Relaxed structures from a DFT study of OOH adsorbed on Rh(111) precovered with 1.9 (MeCp) per nm²

They can include metastable forms and reference structures, such as a clean host or a free molecule. Learned potentials proposed many of the starting structures, and made any amorphous part.

A slab (C18H22O2Rh100), relaxed in rev-vdW-DF2 with the first 50 atoms held:
142
Lattice="13.4753 0 0 -6.7377 11.67 0 0 0 25" pbc="T T F"
Rh 0 1.556 6
Rh 2.695 1.556 6
Rh 5.39 1.556 6
Rh 8.085 1.556 6
Rh 10.78 1.556 6
Rh -1.347 3.89 6
Rh 1.348 3.89 6
Rh 4.043 3.89 6
Rh 6.738 3.89 6
Rh 9.433 3.89 6
Rh -2.695 6.224 6
Rh 0 6.224 6
Rh 2.695 6.224 6
Rh 5.39 6.224 6
Rh 8.085 6.224 6
Rh -4.043 8.558 6
Rh -1.347 8.558 6
Rh 1.348 8.558 6
Rh 4.043 8.558 6
Rh 6.738 8.558 6
Rh -5.39 10.892 6
Rh -2.695 10.892 6
Rh 0 10.892 6
Rh 2.695 10.892 6
Rh 5.39 10.892 6
Rh 1.348 0.778 8.2
Rh 4.043 0.778 8.2
Rh 6.738 0.778 8.2
Rh 9.433 0.778 8.2
Rh 12.128 0.778 8.2
Rh 0 3.112 8.2
Rh 2.695 3.112 8.2
Rh 5.39 3.112 8.2
Rh 8.085 3.112 8.2
Rh 10.78 3.112 8.2
Rh -1.347 5.446 8.2
Rh 1.348 5.446 8.2
Rh 4.043 5.446 8.2
Rh 6.738 5.446 8.2
Rh 9.433 5.446 8.2
Rh -2.695 7.78 8.2
Rh 0 7.78 8.2
Rh 2.695 7.78 8.2
Rh 5.39 7.78 8.2
Rh 8.085 7.78 8.2
Rh -4.043 10.114 8.2
Rh -1.347 10.114 8.2
Rh 1.348 10.114 8.2
Rh 4.043 10.114 8.2
Rh 6.738 10.114 8.2
Rh 0.009 0.008 10.339
Rh 9.431 2.334 10.318
Rh 2.694 9.329 10.339
Rh 5.394 0.003 10.37
Rh 10.772 0.004 10.373
Rh -1.351 2.345 10.375
Rh 1.362 2.349 10.383
Rh 4.062 2.329 10.368
Rh 6.736 2.333 10.403
Rh -2.692 4.663 10.371
Rh 0.005 4.668 10.362
Rh 2.691 4.664 10.368
Rh 5.395 4.681 10.366
Rh 8.09 4.679 10.399
Rh -1.34 7.002 10.379
Rh 1.331 6.992 10.374
Rh 4.054 7.008 10.42
Rh 6.741 7 10.374
Rh 9.43 6.988 10.385
Rh -2.706 9.342 10.378
Rh -0.006 9.344 10.355
Rh 5.397 9.328 10.368
Rh 8.086 9.328 10.356
Rh -4.018 11.661 10.374
Rh 1.358 11.665 10.415
Rh 0.01 1.527 12.505
Rh 2.691 1.566 12.503
Rh 4.04 3.889 12.508
Rh 6.704 3.899 12.507
Rh -2.713 6.228 12.517
Rh 2.7 6.219 12.504
Rh -1.36 8.544 12.509
Rh 1.297 8.545 12.491
Rh -4.039 8.572 12.513
Rh -5.394 10.888 12.508
Rh 5.438 10.935 12.491
Rh 10.817 1.534 12.605
Rh 8.117 1.569 12.561
Rh -1.321 3.895 12.563
Rh 9.445 3.897 12.57
Rh 3.994 8.572 12.551
Rh 6.732 8.579 12.589
Rh 2.684 10.83 12.57
Rh -0.001 10.897 12.579
Rh 5.391 1.565 12.719
Rh 1.363 3.888 12.715
Rh -0.009 6.238 12.727
Rh 5.373 6.236 12.721
Rh 8.103 6.223 12.736
Rh -2.71 10.878 12.729
O 9.479 2.334 13.842
O 3.353 9.741 14.262
C -0.897 4.11 14.618
C 6.671 8.059 14.63
H 4.112 10.24 14.631
C -0.403 11.191 14.631
C 6.073 0.977 14.709
C 0.483 3.581 14.697
C 1.402 4.686 14.749
C -0.769 5.577 14.702
C 5.535 7.11 14.706
C 7.89 7.231 14.706
C -1.725 10.543 14.701
C 4.653 1.191 14.755
C 6.054 5.771 14.756
C 7.536 5.837 14.806
C 0.621 5.95 14.789
C -2.764 11.54 14.79
H 6.816 1.678 15.092
H 0.699 2.58 15.074
H -1.72 3.59 15.121
H -1.58 6.213 15.066
H 4.557 7.407 15.085
H 8.841 7.627 15.072
H -1.854 9.518 15.057
H 0.461 10.758 15.149
H 1.897 0.352 15.188
H 4.178 2.083 15.171
H 2.408 4.63 15.174
H 5.513 4.917 15.171
H 2.103 7.499 15.165
H 6.626 9.013 15.169
H 8.093 3.8 15.32
H 0.422 8.003 15.429
H -4.419 10.313 15.437
H 9.405 4.981 15.48
C 1.121 7.16 15.531
C -4.049 11.343 15.546
C 8.322 4.836 15.606
H 1.222 6.923 16.607
H -3.886 11.542 16.622
H 8.078 4.96 16.678

A slab (C18H22O2Rh100), relaxed in rev-vdW-DF2 with the first 50 atoms held:
142
Lattice="13.4753 0 0 -6.7377 11.67 0 0 0 25" pbc="T T F"
Rh 0 1.556 6
Rh 2.695 1.556 6
Rh 5.39 1.556 6
Rh 8.085 1.556 6
Rh 10.78 1.556 6
Rh -1.347 3.89 6
Rh 1.348 3.89 6
Rh 4.043 3.89 6
Rh 6.738 3.89 6
Rh 9.433 3.89 6
Rh -2.695 6.224 6
Rh 0 6.224 6
Rh 2.695 6.224 6
Rh 5.39 6.224 6
Rh 8.085 6.224 6
Rh -4.043 8.558 6
Rh -1.347 8.558 6
Rh 1.348 8.558 6
Rh 4.043 8.558 6
Rh 6.738 8.558 6
Rh -5.39 10.892 6
Rh -2.695 10.892 6
Rh 0 10.892 6
Rh 2.695 10.892 6
Rh 5.39 10.892 6
Rh 1.348 0.778 8.2
Rh 4.043 0.778 8.2
Rh 6.738 0.778 8.2
Rh 9.433 0.778 8.2
Rh 12.128 0.778 8.2
Rh 0 3.112 8.2
Rh 2.695 3.112 8.2
Rh 5.39 3.112 8.2
Rh 8.085 3.112 8.2
Rh 10.78 3.112 8.2
Rh -1.347 5.446 8.2
Rh 1.348 5.446 8.2
Rh 4.043 5.446 8.2
Rh 6.738 5.446 8.2
Rh 9.433 5.446 8.2
Rh -2.695 7.78 8.2
Rh 0 7.78 8.2
Rh 2.695 7.78 8.2
Rh 5.39 7.78 8.2
Rh 8.085 7.78 8.2
Rh -4.043 10.114 8.2
Rh -1.347 10.114 8.2
Rh 1.348 10.114 8.2
Rh 4.043 10.114 8.2
Rh 6.738 10.114 8.2
Rh -4.043 7.001 10.342
Rh 5.386 9.335 10.348
Rh 8.081 9.338 10.346
Rh -0.001 0.023 10.373
Rh 2.704 0.003 10.353
Rh 5.4 0 10.362
Rh 10.776 0.003 10.365
Rh -1.347 2.334 10.375
Rh 1.335 2.333 10.367
Rh 6.738 2.338 10.365
Rh 9.44 2.329 10.358
Rh 4.04 2.352 10.382
Rh -2.685 4.665 10.372
Rh -0.009 4.672 10.381
Rh 2.699 4.657 10.377
Rh 5.389 4.668 10.379
Rh 8.083 4.658 10.368
Rh -1.364 7 10.403
Rh 1.346 7.002 10.383
Rh 4.056 6.989 10.364
Rh 6.746 6.977 10.416
Rh -2.676 9.33 10.359
Rh 0.001 9.328 10.374
Rh 2.678 9.318 10.382
Rh 1.342 11.661 10.365
Rh 2.686 1.539 12.514
Rh 5.392 1.532 12.504
Rh 8.088 1.553 12.518
Rh 1.363 3.889 12.505
Rh 9.412 3.854 12.493
Rh -0.006 6.216 12.509
Rh 2.688 6.232 12.507
Rh -4.06 8.619 12.492
Rh 4.057 8.562 12.508
Rh 6.738 8.583 12.525
Rh -5.387 10.894 12.518
Rh -2.717 10.908 12.505
Rh 2.712 10.902 12.508
Rh 5.392 10.861 12.504
Rh 10.77 1.537 12.615
Rh 6.737 3.873 12.606
Rh -2.73 6.245 12.581
Rh 8.123 6.257 12.558
Rh 0.011 10.908 12.616
Rh -0.001 1.536 12.735
Rh -1.343 3.897 12.673
Rh 4.038 3.87 12.736
Rh 5.41 6.241 12.697
Rh -1.367 8.566 12.683
Rh 1.365 8.563 12.735
O 9.43 5.928 14.171
C 11.285 1.869 14.645
C 6.234 4.193 14.643
C 0.014 10.311 14.646
C 0.117 2.395 14.746
C 11.436 3.34 14.675
C -0.639 3.663 14.712
C 3.92 4.7 14.749
C 6.07 5.663 14.699
C 4.667 5.973 14.733
C 0.653 8.032 14.745
C -0.823 8.089 14.724
C -1.203 9.475 14.686
C 12.655 1.301 14.763
C 4.868 3.614 14.755
H -4.296 7.775 14.793
C 1.169 9.377 14.758
H 5.282 1.503 15.028
H 10.644 4.012 15.014
H -2.164 9.854 15.04
H 5.544 10.85 15.048
H -0.232 4.597 15.104
H 6.858 6.318 15.074
H 4.25 6.9 15.129
H -1.461 7.295 15.117
H 2.811 10.753 15.072
H 10.468 1.405 15.213
H 1.124 2.327 15.162
H 7.059 3.725 15.195
H 2.912 4.623 15.165
H 1.195 7.177 15.158
H 0.046 11.249 15.215
O 9.377 6.96 15.326
H 3.599 1.967 15.376
H 3.22 9.05 15.385
H -6.264 11.357 15.407
C 4.644 2.302 15.451
C 2.421 9.799 15.473
C 6.159 11.667 15.469
H 12.62 0.102 16.536
H 4.908 2.404 16.521
H 2.199 9.954 16.547

A slab (C18H22O2Rh100), relaxed in rev-vdW-DF2 with the first 50 atoms held:
142
Lattice="13.4753 0 0 -6.7377 11.67 0 0 0 25" pbc="T T F"
Rh 0 1.556 6
Rh 2.695 1.556 6
Rh 5.39 1.556 6
Rh 8.085 1.556 6
Rh 10.78 1.556 6
Rh -1.347 3.89 6
Rh 1.348 3.89 6
Rh 4.043 3.89 6
Rh 6.738 3.89 6
Rh 9.433 3.89 6
Rh -2.695 6.224 6
Rh 0 6.224 6
Rh 2.695 6.224 6
Rh 5.39 6.224 6
Rh 8.085 6.224 6
Rh -4.043 8.558 6
Rh -1.347 8.558 6
Rh 1.348 8.558 6
Rh 4.043 8.558 6
Rh 6.738 8.558 6
Rh -5.39 10.892 6
Rh -2.695 10.892 6
Rh 0 10.892 6
Rh 2.695 10.892 6
Rh 5.39 10.892 6
Rh 1.348 0.778 8.2
Rh 4.043 0.778 8.2
Rh 6.738 0.778 8.2
Rh 9.433 0.778 8.2
Rh 12.128 0.778 8.2
Rh 0 3.112 8.2
Rh 2.695 3.112 8.2
Rh 5.39 3.112 8.2
Rh 8.085 3.112 8.2
Rh 10.78 3.112 8.2
Rh -1.347 5.446 8.2
Rh 1.348 5.446 8.2
Rh 4.043 5.446 8.2
Rh 6.738 5.446 8.2
Rh 9.433 5.446 8.2
Rh -2.695 7.78 8.2
Rh 0 7.78 8.2
Rh 2.695 7.78 8.2
Rh 5.39 7.78 8.2
Rh 8.085 7.78 8.2
Rh -4.043 10.114 8.2
Rh -1.347 10.114 8.2
Rh 1.348 10.114 8.2
Rh 4.043 10.114 8.2
Rh 6.738 10.114 8.2
Rh 4.044 6.993 10.339
Rh 0.002 0 10.369
Rh 5.396 0 10.368
Rh -1.348 2.343 10.37
Rh 1.353 2.349 10.369
Rh 4.051 2.331 10.362
Rh 6.74 2.33 10.367
Rh 9.42 2.326 10.364
Rh 0.003 4.665 10.376
Rh 2.684 4.666 10.413
Rh 5.405 4.66 10.373
Rh 8.074 4.668 10.376
Rh 10.781 4.659 10.371
Rh -4.037 7.011 10.377
Rh -1.341 6.995 10.361
Rh 1.338 6.99 10.36
Rh 6.741 7.023 10.369
Rh -5.389 9.334 10.37
Rh -2.702 9.322 10.386
Rh 0.011 9.332 10.376
Rh 2.695 9.338 10.357
Rh 5.388 9.326 10.386
Rh -4.043 11.666 10.361
Rh 1.362 11.666 10.395
Rh 4.037 11.659 10.381
Rh 0.01 1.542 12.505
Rh 2.71 1.553 12.511
Rh 10.788 1.562 12.503
Rh 4.034 3.905 12.51
Rh 9.443 3.897 12.499
Rh -2.707 6.24 12.505
Rh 5.424 6.207 12.508
Rh 8.089 6.212 12.5
Rh -1.329 8.547 12.524
Rh 0.002 10.848 12.511
Rh -2.674 10.9 12.511
Rh 5.372 10.903 12.51
Rh 5.372 1.551 12.611
Rh 8.079 1.552 12.649
Rh -0.018 6.206 12.622
Rh 2.721 6.237 12.561
Rh 4.049 8.537 12.564
Rh 1.324 8.556 12.602
Rh -5.37 10.917 12.587
Rh 2.712 10.933 12.615
Rh -1.373 3.885 12.677
Rh 1.37 3.894 12.744
Rh 6.737 3.896 12.716
Rh -4.041 8.551 12.72
Rh 6.716 8.563 12.688
O 2.697 7.814 13.865
C -5.338 10.401 14.627
O 2.927 10.874 14.591
C 7.179 1.191 14.654
C 5.832 1.811 14.664
C 8.188 2.212 14.703
C 0.603 3.294 14.727
C 6.085 3.278 14.704
C -0.87 3.377 14.705
C 7.503 3.52 14.729
C -1.224 4.772 14.686
C 0.007 5.587 14.658
C 8.68 8.096 14.746
C -4.232 9.417 14.71
C 6.893 9.615 14.675
C 1.144 4.63 14.786
C 7.198 8.209 14.769
H 2.886 9.927 14.833
H 7.366 0.166 14.985
H -2.182 5.167 15.031
H 5.942 10.04 15.011
H 9.191 2.05 15.1
H 1.125 2.427 15.137
H 11.973 2.576 15.092
H 5.345 3.969 15.114
H 7.972 4.413 15.147
H 6.458 6.201 15.123
H -3.249 9.672 15.11
H 0.048 6.537 15.206
H 9.191 7.225 15.162
H -5.269 11.351 15.169
H 2.791 5.94 15.328
H 4.664 0.142 15.392
H 3.782 1.687 15.362
H 5.268 7.492 15.418
H 3.137 4.192 15.489
C 6.332 7.226 15.509
C 4.763 1.225 15.558
C 2.363 4.965 15.6
H 5.019 1.389 16.622
H 6.599 7.222 16.582
H 2.075 5.007 16.668

A slab (C18H22O2Rh100), relaxed in rev-vdW-DF2 with the first 50 atoms held:
142
Lattice="13.4753 0 0 -6.7377 11.67 0 0 0 25" pbc="T T F"
Rh 0 1.556 6
Rh 2.695 1.556 6
Rh 5.39 1.556 6
Rh 8.085 1.556 6
Rh 10.78 1.556 6
Rh -1.347 3.89 6
Rh 1.348 3.89 6
Rh 4.043 3.89 6
Rh 6.738 3.89 6
Rh 9.433 3.89 6
Rh -2.695 6.224 6
Rh 0 6.224 6
Rh 2.695 6.224 6
Rh 5.39 6.224 6
Rh 8.085 6.224 6
Rh -4.043 8.558 6
Rh -1.347 8.558 6
Rh 1.348 8.558 6
Rh 4.043 8.558 6
Rh 6.738 8.558 6
Rh -5.39 10.892 6
Rh -2.695 10.892 6
Rh 0 10.892 6
Rh 2.695 10.892 6
Rh 5.39 10.892 6
Rh 1.348 0.778 8.2
Rh 4.043 0.778 8.2
Rh 6.738 0.778 8.2
Rh 9.433 0.778 8.2
Rh 12.128 0.778 8.2
Rh 0 3.112 8.2
Rh 2.695 3.112 8.2
Rh 5.39 3.112 8.2
Rh 8.085 3.112 8.2
Rh 10.78 3.112 8.2
Rh -1.347 5.446 8.2
Rh 1.348 5.446 8.2
Rh 4.043 5.446 8.2
Rh 6.738 5.446 8.2
Rh 9.433 5.446 8.2
Rh -2.695 7.78 8.2
Rh 0 7.78 8.2
Rh 2.695 7.78 8.2
Rh 5.39 7.78 8.2
Rh 8.085 7.78 8.2
Rh -4.043 10.114 8.2
Rh -1.347 10.114 8.2
Rh 1.348 10.114 8.2
Rh 4.043 10.114 8.2
Rh 6.738 10.114 8.2
Rh 4.04 6.995 10.312
Rh 0 9.34 10.346
Rh 5.392 0.007 10.359
Rh 8.101 0.003 10.39
Rh -1.352 2.347 10.377
Rh 1.35 2.345 10.365
Rh 4.052 2.335 10.356
Rh 6.742 2.335 10.373
Rh 9.423 2.33 10.362
Rh -0.002 4.668 10.376
Rh 2.692 4.668 10.383
Rh 5.407 4.667 10.395
Rh 8.075 4.672 10.38
Rh 10.784 4.659 10.376
Rh -4.039 7.006 10.384
Rh -1.337 6.992 10.362
Rh 1.344 6.991 10.391
Rh 6.734 7.013 10.378
Rh -5.387 9.333 10.37
Rh -2.711 9.323 10.378
Rh 2.7 9.332 10.383
Rh 5.395 9.324 10.377
Rh -6.735 11.668 10.364
Rh -4.047 11.666 10.363
Rh 4.036 11.658 10.379
Rh 0.006 1.538 12.501
Rh 2.695 1.558 12.517
Rh 10.785 1.563 12.505
Rh 4.022 3.86 12.501
Rh 9.446 3.897 12.504
Rh -2.7 6.236 12.505
Rh 8.083 6.212 12.509
Rh -1.339 8.565 12.506
Rh 1.308 8.583 12.517
Rh -2.67 10.91 12.504
Rh -0.006 10.865 12.502
Rh 5.382 10.906 12.507
Rh 5.373 1.552 12.609
Rh 1.354 3.885 12.615
Rh 2.716 6.236 12.566
Rh 5.397 6.229 12.568
Rh 4.035 8.56 12.571
Rh -5.367 10.918 12.611
Rh 2.715 10.893 12.614
Rh 8.085 1.557 12.653
Rh -1.355 3.872 12.728
Rh 6.726 3.905 12.736
Rh 0.012 6.239 12.697
Rh -4.018 8.567 12.741
Rh 6.761 8.584 12.67
O 4.065 7.012 13.854
C 5.899 1.83 14.639
C 0.822 4.194 14.649
C -5.353 10.341 14.645
O 2.929 10.942 14.602
C 7.242 1.218 14.661
C 8.229 2.26 14.704
C 7.518 3.553 14.749
C -1.494 4.69 14.741
C 0.65 5.663 14.704
C -0.754 5.967 14.728
C 7.283 8.123 14.718
C 6.903 9.508 14.675
C 6.101 3.298 14.763
C -0.543 3.608 14.751
C 8.757 8.061 14.755
C -4.201 9.405 14.763
H 3.129 10.024 14.869
H 7.448 0.196 14.987
H -0.112 1.501 15.018
H 4.076 4.023 15.031
H 5.938 9.891 15.017
H 9.24 2.117 15.088
H 1.429 6.329 15.078
H -1.177 6.893 15.121
H 6.647 7.323 15.099
H -2.545 10.772 15.062
H 5.081 1.367 15.205
H 1.634 3.726 15.221
H 7.971 4.456 15.167
H -2.505 4.608 15.15
H 9.294 7.205 15.171
H -5.323 11.281 15.209
H 11.672 1.94 15.351
C -0.764 2.29 15.437
H 5.328 5.22 15.423
H -2.151 9.07 15.392
C 5.085 4.15 15.468
C -2.945 9.826 15.472
H -0.513 2.388 16.511
H 5.024 3.841 16.529
H -3.166 9.995 16.544
